| Compound | Symmetry | Method | Density [g/cm3] | Energy above the lowest-energy combination of other phases [meV per atom] | Atomisation energy per atom [eV atom⁻¹] |
|---|---|---|---|---|---|
| HgZnTe2 | I-42d | r²SCAN+rVV10 | 6.94 | 3 | 2.20 |